Simulation summary

Within HSE06-D3(BJ)//r2SCAN+rVV10, the reaction [C4H9S]* + Ru(tmm)(CO)3 → [C4H9S]Ru(tmm)(CO)2* + CO (Ru(tmm)(CO)3 = tricarbonyl(trimethylenemethane)ruthenium) at a full inhibitor layer of butanethiol (bound by BuSH + OH* → C4H9S* + H2O; 2.7 per nm²), less one molecule per cell, on amorphous TiO$_2$ with 4.1×10¹⁴ OH/cm² (1.46 nm² of surface per supercell) (remark: not checked against measurements; one patch of a glass that a learned potential made) is found to have a reaction energy (from the separated reactants to the adsorbed products) of -0.12 eV and a reaction energy (from the separated reactants to the separated products) of 0.09 eV.
a slab model of the monoclinic HfO$_2$ (110) surface (P21/c, free-standing, 8 cation layers) (under -3% biaxial strain, clean surfaces) was studied in r2SCAN+rVV10 (remark: not checked against measurements), where its mean cation Bader charge in cation layer 1 (counted from the surface, mean of both faces) equals 2.56 e, its mean cation Bader charge in cation layer 2 (counted from the surface, mean of both faces) equals 2.62 e, its mean cation Bader charge in cation layer 3 (counted from the surface, mean of both faces) equals 2.64 e and its mean cation Bader charge in cation layer 4 (counted from the surface, mean of both faces) equals 2.64 e.
Fe substituting for Ga in α-GaN (orientation-averaged, defect charge +1, spin moment 4 μ$_B$, concentration 1·10²⁰ cm⁻³, neglecting scattering by free electrons and holes) was studied in PBEsol (partly with r2SCAN force constants) + T-matrix and Boltzmann transport (remark: the same calculation in r2SCAN missed its lab check on dopants that give free carriers; the defect's scattering is probably a little low; leaves out scattering by the defect's spin or reorientation; from a small supercell, whose images affect the defect strongly; sensitive to a small gap between the defect's levels), where its lattice thermal conductivity at 300 K (free paths limited by boundaries to 20 nm) equals 16.5 W/(m K), its lattice thermal conductivity at 300 K (free paths limited by boundaries to 100 nm) equals 36.1 W/(m K) and its lattice thermal conductivity at 300 K (free paths limited by boundaries to 1000 nm) equals 65.8 W/(m K).
the bond scission step CF3C(O)CHC(CF3)O* → CF$_3$C(O)CC(CF$_3$)O* + H* on Rh(111) (hfac: hexafluoroacetylacetonate) was studied in optB88-vdW//rev-vdW-DF2 (remark: the same calculation in rev-vdW-DF2 missed its lab check), where its activation barrier from the adsorbed reactant equals 0.94 eV.
Within r2SCAN, an extra Mo atom in porous organosilicate glass (SiCOH) with two methyl groups to three Si (electron chemical potential at midgap) (remark: not checked against measurements; the glass is a bond-switching model; a higher charge may be more stable) is found to have a most stable charge state of 1 e.
ZrO$_2$:Al (Pca2₁, 6.25% cation-site substitution, 1.56% of O sites vacant for charge balance) ((111) film, -1% biaxial strain, Zr$_{30}$Al$_2$O$_{63}$ SQS cell, homogeneous polarization switching via the tetragonal phase) was studied in HSE06 on r2SCAN+rVV10 geometries (remark: not checked against measurements; the polar phase is strongly distorted; the reversed state isn't stable), where its barrier to reach the tetragonal phase equals 4.7 meV per formula unit.
gas-phase abstraction from AlH(CH$_3$)$_2$ by NH$_2$ to form Al(CH$_3$)$_2$ and NH$_3$ was studied in CCSD(T)//ωB97X-D3(BJ), where its reaction enthalpy at 298 K equals -88.9 kJ/mol.
Ge substituting for Si in beta-Si$_3$N$_4$ [P6$_3$/m, #176] (q = -2, Ge relaxed into a vacancy–Ge_i-like complex, phonon–electron scattering omitted, n$_{def}$ = 1 × 10^20 cm^-3) was studied in r2SCAN + T-matrix and Boltzmann transport (remark: this method missed its lab check on dopants that give free carriers; this method makes the pure crystal's conductivity far too high), where its mean phonon-defect scattering rate from the mass change alone (2 THz) equals 0.37 ns⁻¹, its mean phonon-defect scattering rate from the mass change alone (3 THz) equals 3.0 ns⁻¹, its mean phonon-defect scattering rate from the mass change alone (4 THz) equals 9.1 ns⁻¹, its mean phonon-defect scattering rate from the mass change alone (6 THz) equals 86 ns⁻¹, its mean phonon-defect scattering rate from the mass change alone (8 THz) equals 76 ns⁻¹ and its mean phonon-defect scattering rate from the mass change alone (12 THz) equals 50 ns⁻¹.